Calculated properties

- Nb2InO4F2 (I41/amd, no. 141): DFT-r2SCAN formation energy -2.5 eV/atom
- Al2BeSe4 (I-4, no. 82): r2SCAN+rVV10 bulk modulus B0 54 GPa
- Be6OsFe8Si9 (Cmmm, no. 65), (401) slab, without spin polarization: DFT-r2SCAN surface formation energy 2.3 J m⁻²
- CoZnO2 (Pmc21, no. 26): r2SCAN+U calculated bandgap 1.1 eV
- MgHfB2O6 (R-3, no. 148): BSE on r2SCAN B K-edge linear dichroism 25.90 Mb
- Mg3K6H4F8 (I-4m2, no. 119): a fit to the RPA's screening (on r2SCAN's bands) range-separation parameter 1.38 Å⁻¹
- Mg2CaP2 (P63/mmc, no. 194): DFT-r2SCAN total magnetic moment per atom 0.0 μ_B/atom
- RuOCl4 (I4, no. 79): optB86b-vdW total magnetic moment per atom 0.0 μ_B/atom